Relaxed structures from a DFT study of the reaction NH3(g) → NH2* + H* (dissociative adsorption) at two neighbouring top atoms (bare C and bare C) on otherwise H-covered diamond(111)

They can include metastable forms and reference structures, such as a clean host or a free molecule. Learned potentials proposed many of the starting structures, and made any amorphous part.

A slab (C96H33N, net moment 2 μB), relaxed in r2SCAN+rVV10 with the first 48 atoms held:
130
Lattice="10.0618 0 0 -5.0309 8.7138 0 0 0 22.5" pbc="T T F"
H 1.258 0.726 6
H 3.773 0.726 6
H 6.289 0.726 6
H 8.804 0.726 6
H 0 2.905 6
H 2.515 2.905 6
H 5.031 2.905 6
H 7.546 2.905 6
H -1.258 5.083 6
H 1.258 5.083 6
H 3.773 5.083 6
H 6.289 5.083 6
H -2.515 7.261 6
H 0 7.261 6
H 2.515 7.261 6
H 5.031 7.261 6
C 1.258 0.726 7.08
C 3.773 0.726 7.08
C 6.289 0.726 7.08
C 8.804 0.726 7.08
C 0 2.905 7.08
C 2.515 2.905 7.08
C 5.031 2.905 7.08
C 7.546 2.905 7.08
C -1.258 5.083 7.08
C 1.258 5.083 7.08
C 3.773 5.083 7.08
C 6.289 5.083 7.08
C -2.515 7.261 7.08
C 0 7.261 7.08
C 2.515 7.261 7.08
C 5.031 7.261 7.08
C 0 0 7.593
C 2.515 0 7.593
C 5.031 0 7.593
C 7.546 0 7.593
C -1.258 2.179 7.593
C 1.258 2.179 7.593
C 3.773 2.179 7.593
C 6.289 2.179 7.593
C -2.515 4.357 7.593
C 0 4.357 7.593
C 2.515 4.357 7.593
C 5.031 4.357 7.593
C -3.773 6.535 7.593
C -1.258 6.535 7.593
C 1.258 6.535 7.593
C 3.773 6.535 7.593
C 0 0 9.135
C 5.031 0 9.135
C 7.546 0 9.134
C -1.259 2.179 9.134
C 1.257 2.179 9.135
C 3.775 2.179 9.134
C 6.289 2.178 9.135
C -2.515 4.357 9.135
C -0.001 4.358 9.134
C 2.515 4.357 9.135
C 5.032 4.358 9.134
C -3.773 6.534 9.134
C -1.258 6.535 9.135
C 1.258 6.535 9.134
C 3.773 6.535 9.135
C -2.515 8.712 9.134
C -0.003 1.454 9.642
C 2.518 1.451 9.632
C 5.031 1.452 9.648
C 7.547 1.452 9.648
C -1.258 3.631 9.648
C 1.255 3.633 9.642
C 3.776 3.632 9.641
C 6.289 3.631 9.648
C -2.515 5.809 9.648
C 0 5.809 9.648
C 2.515 5.809 9.648
C 5.031 5.809 9.648
C -3.773 7.985 9.641
C -1.257 7.988 9.648
C 1.258 7.988 9.647
C 3.773 7.988 9.648
C 0.002 1.452 11.21
C 2.512 1.454 11.225
C 5.03 1.452 11.197
C 7.548 1.452 11.195
C -1.256 3.63 11.195
C 1.259 3.629 11.21
C 3.77 3.628 11.209
C 6.288 3.63 11.196
C -2.515 5.81 11.196
C 0.001 5.808 11.195
C 2.515 5.809 11.197
C 5.03 5.809 11.196
C -3.773 7.992 11.209
C -1.257 7.988 11.197
C 1.258 7.988 11.194
C 3.773 7.988 11.196
C 1.255 0.728 11.589
C 2.513 2.906 11.589
C 3.778 0.723 11.693
C 6.289 0.726 11.682
C 8.803 0.724 11.688
C -0.001 2.905 11.695
C 5.032 2.902 11.688
C 7.547 2.905 11.683
C -1.257 5.083 11.683
C 1.259 5.086 11.689
C 3.771 5.085 11.688
C 6.288 5.083 11.683
C -2.513 7.262 11.688
C 0.001 7.261 11.682
C 2.515 7.262 11.682
C 5.028 7.262 11.687
H 3.788 0.718 12.795
H 6.29 0.726 12.785
H 8.799 0.723 12.791
H -0.008 2.909 12.795
H 5.037 2.899 12.791
H 7.549 2.904 12.786
H -1.256 5.081 12.786
H 1.257 5.09 12.791
H 3.771 5.091 12.79
H 6.289 5.083 12.787
H -2.508 7.26 12.791
H 0.001 7.261 12.785
H 2.514 7.262 12.786
H 5.023 7.26 12.79
H 1.329 1.206 14.17
H 2.13 2.601 14.22
N 1.502 2.014 14.763
H 2.031 1.682 15.562

A slab (C96H33N, net moment 2 μB), relaxed in r2SCAN+rVV10 with the first 48 atoms held:
130
Lattice="10.0618 0 0 -5.0309 8.7138 0 0 0 22.5" pbc="T T F"
H 1.258 0.726 6
H 3.773 0.726 6
H 6.289 0.726 6
H 8.804 0.726 6
H 0 2.905 6
H 2.515 2.905 6
H 5.031 2.905 6
H 7.546 2.905 6
H -1.258 5.083 6
H 1.258 5.083 6
H 3.773 5.083 6
H 6.289 5.083 6
H -2.515 7.261 6
H 0 7.261 6
H 2.515 7.261 6
H 5.031 7.261 6
C 1.258 0.726 7.08
C 3.773 0.726 7.08
C 6.289 0.726 7.08
C 8.804 0.726 7.08
C 0 2.905 7.08
C 2.515 2.905 7.08
C 5.031 2.905 7.08
C 7.546 2.905 7.08
C -1.258 5.083 7.08
C 1.258 5.083 7.08
C 3.773 5.083 7.08
C 6.289 5.083 7.08
C -2.515 7.261 7.08
C 0 7.261 7.08
C 2.515 7.261 7.08
C 5.031 7.261 7.08
C 0 0 7.593
C 2.515 0 7.593
C 5.031 0 7.593
C 7.546 0 7.593
C -1.258 2.179 7.593
C 1.258 2.179 7.593
C 3.773 2.179 7.593
C 6.289 2.179 7.593
C -2.515 4.357 7.593
C 0 4.357 7.593
C 2.515 4.357 7.593
C 5.031 4.357 7.593
C -3.773 6.535 7.593
C -1.258 6.535 7.593
C 1.258 6.535 7.593
C 3.773 6.535 7.593
C 0 0 9.135
C 5.031 0 9.135
C 7.546 0 9.134
C 1.257 2.179 9.135
C 3.775 2.179 9.134
C 6.289 2.178 9.135
C 8.802 2.18 9.134
C -2.516 4.357 9.135
C -0.002 4.358 9.134
C 2.515 4.357 9.135
C 5.032 4.358 9.134
C -3.773 6.534 9.134
C -1.258 6.535 9.135
C 1.258 6.535 9.134
C 3.773 6.535 9.135
C -2.515 8.712 9.134
C -0.003 1.454 9.641
C 2.519 1.451 9.632
C 5.031 1.452 9.649
C 7.546 1.452 9.648
C -1.258 3.631 9.648
C 1.255 3.632 9.642
C 3.775 3.632 9.642
C 6.289 3.631 9.648
C -2.515 5.809 9.648
C 0 5.809 9.648
C 2.515 5.81 9.648
C 5.031 5.81 9.648
C -3.773 7.985 9.641
C -1.257 7.987 9.649
C 1.258 7.988 9.647
C 3.773 7.988 9.648
C 0.002 1.451 11.208
C 2.513 1.454 11.224
C 5.03 1.452 11.196
C 7.547 1.452 11.195
C -1.257 3.63 11.196
C 1.26 3.63 11.209
C 3.77 3.628 11.209
C 6.287 3.631 11.196
C -2.516 5.811 11.196
C 0.001 5.809 11.196
C 2.515 5.81 11.196
C 5.031 5.81 11.196
C -3.773 7.992 11.208
C -1.257 7.989 11.196
C 1.258 7.988 11.194
C 3.773 7.988 11.196
C 1.255 0.728 11.585
C 2.513 2.906 11.588
C 3.779 0.723 11.695
C 6.289 0.726 11.682
C 8.802 0.723 11.687
C 0 2.905 11.692
C 5.032 2.901 11.688
C 7.546 2.904 11.683
C -1.257 5.083 11.683
C 1.259 5.086 11.688
C 3.771 5.085 11.688
C 6.289 5.083 11.683
C -2.512 7.263 11.689
C 0.001 7.261 11.683
C 2.515 7.262 11.682
C 5.028 7.263 11.688
H 3.788 0.716 12.795
H 6.287 0.726 12.786
H 8.798 0.721 12.79
H -0.004 2.907 12.794
H 5.036 2.897 12.791
H 7.546 2.905 12.786
H -1.257 5.083 12.786
H 1.259 5.088 12.791
H 3.772 5.091 12.79
H 6.289 5.084 12.787
H -2.506 7.263 12.791
H 0 7.263 12.786
H 2.514 7.263 12.786
H 5.025 7.261 12.791
H 1.589 1.071 13.919
H 2.341 2.359 14.538
N 2.037 1.417 14.767
H 1.308 1.51 15.466
